DFT results

According to PET-MAD-S 1.6 (machine-learned potential), Rb2WClI5 (#107) has an E_form of -1.04 eV atom⁻¹.
According to MACE-MPA-0 (machine-learned potential), Ti2Ni3 (Cmcm) has an E_form of -0.40 eV atom⁻¹.
At the OFR2 level, Na2ThF6 (#150) (remark: doubtful: it includes the strain energy of another functional's geometry) shows an E_form of -3.55 eV atom⁻¹.
At the r2SCAN+D3(BJ)-ATM level, a two-dimensional structure of ZrS2Br2 (#2) (1L nanosheet) shows an E_form of -1.49 eV atom⁻¹.
At the optPBE-vdW level, HfZrPt16 (#12) (remark: doubtful: it includes the strain energy of another functional's geometry) shows an E_form of -0.49 eV atom⁻¹.
According to rSCAN, LaPd4Al2 (#139) (remark: doubtful: it includes the strain energy of another functional's geometry) has an E_form of -0.88 eV atom⁻¹.
At the optB88-vdW level, Ti2WAl (#123) (remark: doubtful: it includes the strain energy of another functional's geometry) shows an E_form of -0.28 eV atom⁻¹.
According to DFT-PBEsol, BaGaAlTe4 (#125) has an E_form of -0.81 eV atom⁻¹.